Simulation summary

## amorphous SiO2 with 4.1 OH per nm², band of the Si-O stretch of OH bonded to Si (mixed with the motion of the slab's own bonds; the lower in wavenumber of 2 such; one mode per cell) at the reacting site before the step O-H* + (O)2Hf(C5H5)(NMe2)* → (O)3Hf(C5H5)* + HNMe2 (earlier: HfCp(NMe2)3 binds at O-H and loses NMe2 as HNMe2, then the grafted group loses NMe2 as HNMe2 to another O-H), 1.5 nm² cell
r2SCAN+rVV10 results
remark: such values missed their lab check in r2SCAN+rVV10; one small patch, and a learned potential made the glass
band position (harmonic approximation): 919 cm⁻¹
harmonic band position after H → D exchange: 918 cm⁻¹

## 4H-silicon carbide, Mg atom occupying a Si lattice site (Mg_Si), 4H polytype, charge -1, nearly C3v symmetry, local vibrational mode: the 4th highest of 4, mostly of atoms other than the defect's Mg, in a phonon gap
r²SCAN results
remark: its lab check passed, but had no case like this
harmonic wavenumber ν̃: 644 cm⁻¹
harmonic frequency with ²⁶Mg replacing ²⁴Mg at the defect's Mg site: 643 cm⁻¹

## clean Ir(111), band of the antisymmetric C-H stretch of CH3 bonded to Pt (6 modes per cell) at the reacting site after the step Pt(MeCp)Me3 → C9H15Pt* + H* (Pt(MeCp)Me3 dissociates at a C-H bond of the ring's methyl), lateral cell size 1.0 nm²
rev-vdW-DF2 results
remark: such values missed their lab check in r2SCAN+rVV10; the product may have lower forms
mean harmonic wavenumber weighted by IR intensity: 3041 cm⁻¹

## clean Ru(0001), band of the skeletal bend at Ru bonded to C and 9 Ru (mixed with the skeletal bend at CH2 bonded to C and three Ru; antisymmetric Ru-C stretch of CH2 bonded to C and three Ru; 2 modes per cell) at the reacting site after the step ZnEt* → Zn* + Et* (earlier: ZnEt2 dissociates at its bond to Et), lateral cell size 1.0 nm²
rev-vdW-DF2 results
remark: such values missed their lab check in r2SCAN+rVV10; the product may have lower forms
mean harmonic wavenumber weighted by IR intensity: 311 cm⁻¹

## polar orthorhombic hafnium oxide (space group Pca2_1, orthorhombic), N–Ta complex (N_O–Ta_Hf), charge 0, at a 4-fold site of O, C1 symmetry, local vibrational mode: the only one
r²SCAN results
remark: its lab check passed, but had no case like this; may lie within the host's longitudinal optical band
harmonic wavenumber ν̃: 804 cm⁻¹
harmonic frequency ω with an O atom 2.49 Å away from the defect's N labeled as ¹⁸O instead of ¹⁶O: 797 cm⁻¹

## H-covered In0.5Ga0.5P(001) (2×2), band of the symmetric C-H stretch of CH3 bonded to Zn (one mode per cell) at the reacting site after the step Zn(CH3)2(g) + H* → ZnCH3* + CH4(g) (at a surface P atom; with one H on each dimer), lateral cell size 1.3 nm²
rev-vdW-DF2 results
remark: the product may have lower forms
band position (harmonic approximation): 2949 cm⁻¹

## theta-alumina, Ga–H complex (Ga_Al–H_i), charge -1, C1 symmetry, local vibrational mode: the 2nd highest of 3
HSE06 at r2SCAN's lattice results
harmonic wavenumber ν̃: 1792 cm⁻¹

## zinc-blende GaAs (space group F-43m), Be on Ga's site next to Te on As's site, charge 0, C3v symmetry, local vibrational mode: the 2nd highest of 2
PBEsol at r2SCAN's lattice results
ω_harm (64-site cell, 1 k-point): 418 cm⁻¹

## bixbyite yttrium oxide, Al–N complex (Al_Y–N_O), charge +4, C1 symmetry, local vibrational mode: the 2nd highest of 6, an asymmetric O-N-O stretch
r²SCAN results
remark: its lab check passed, but had no case like this
harmonic wavenumber ν̃: 946 cm⁻¹
ν̃_harm (¹⁴N → ¹⁵N at the defect's N): 927 cm⁻¹

## β-Si3N4(0001) surface terminated with 6.0 NH2 and 6.0 NH per nm², band of the bend of NH bonded to two Si (mixed with the bend of CH bonded to two C and Ru; 2 modes per cell) at the reacting site after the step N-H* + Ru(EtCp)(dmpd) → N-Ru(EtCp)* + Hdmpd (dmpd = 2,4-dimethylpentadienyl), lateral cell size 1.5 nm²
GGA-PBEsol results
remark: such values missed their lab check in r2SCAN+rVV10; the product may have lower forms
mean harmonic wavenumber weighted by IR intensity: 1174 cm⁻¹

## hexagonal lanthanum oxide, Zr–H complex (Zr_La–H_i), charge +2, C1 symmetry, local vibrational mode: the 2nd highest of 3 found about its light atoms, a bend or wag of H across its bond to O
PBEsol at r2SCAN's lattice results
remark: the structure may be metastable in r2SCAN; further local modes may be missing
harmonic wavenumber ν̃: 1102 cm⁻¹

## cubic diamond (carbon), B–C complex (B_C–C_i), charge 0, C1 but nearly Cs symmetry, local vibrational mode: the 2nd highest of 2, mainly a stretch of C-C
r²SCAN results
harmonic wavenumber ν̃: 1533 cm⁻¹
harmonic frequency with ¹³C substituted for ¹²C at the defect C atom: 1521 cm⁻¹
wavenumber ν̃ in the harmonic approximation (C-13 replacing one C-12 atom 1.35 Å away from the defect's C): 1504 cm⁻¹

## AlN(10-10) with 1 ML OH atop surface Al and 1 ML H atop surface N (one per site), band of the Al-O stretch of OH bonded to Al and Hf (one mode per cell) at the reacting site after the step O-H* + Hf(NMe2)4 → O-Hf(NMe2)3* + HNMe2, lateral cell size 0.9 nm²
rev-vdW-DF2 results
remark: the product may have lower forms
band position (harmonic approximation): 726 cm⁻¹

## clean GaN(10-10), band of the antisymmetric Ga-N stretch of N bonded to three Ga and Hf (mixed with the symmetric Hf-N stretch of N bonded to three Ga and Hf; the highest in wavenumber of 3 such; one mode per cell) at the reacting site after the step HfCl4 → HfCl3* + Cl*, lateral cell size 1.0 nm²
rev-vdW-DF2 results
remark: the product may have lower forms
band position (harmonic approximation): 689 cm⁻¹

## silicon (001) (clean, 2x1 reconstruction), band of the Sn-H stretch of SnH3 bonded to Ge (one mode per cell) at the reacting site after the step SnH4(g) → SnH3* + H* (at neighbouring atoms of two dimers in one row (bare Ge and bare Ge)), lateral cell size 2.4 nm²
r2SCAN+rVV10 results
remark: the product may have lower forms
band position (harmonic approximation): 1920 cm⁻¹
ν_anh (Morse estimate): 1855 cm⁻¹
harmonic band position after H → D exchange: 1364 cm⁻¹

## InP (indium phosphide), Se–H complex (Se_P–H_i), charge 0, C3v symmetry, local vibrational mode: the highest of 2 found about its light atoms, mainly a stretch of In-H
RPBE at r2SCAN's lattice results
remark: rough, as the stretch pulls hard on its neighbours
ω_harm (64-site cell, 1 k-point): 1258 cm⁻¹

## beta-gallium oxide (space group C2/m, monoclinic), Mg–N complex (Mg_Ga–N_O), charge +3, at a 6-fold site of Ga and a 3-fold site of O, C1 symmetry, local vibrational mode: the highest of 2
HSE06 at r2SCAN's lattice results
remark: its lab check passed, but had no case like this
harmonic wavenumber ν̃: 1182 cm⁻¹

## OH-terminated amorphous InGaZnO4 (6.9 OH nm⁻²), band of the symmetric C-H stretch of CH3 bonded to C (3 modes per cell) at the reacting site after the step O-H* + Si(OEt)4 → O-Si(OEt)3* + EtOH, lateral cell size 1.2 nm²
GGA-PBEsol results
remark: such values missed their lab check in r2SCAN+rVV10; one small patch, and a learned potential made the glass; the product may have lower forms
mean harmonic wavenumber weighted by IR intensity: 2939 cm⁻¹

## GaP (gallium phosphide), N–Zn complex (N_P–Zn_Ga), charge -1, C3v symmetry, local vibrational mode: the 2nd highest of 2
HSE06 at r2SCAN's lattice results
ω_harm (64-site cell, 1 k-point): 448 cm⁻¹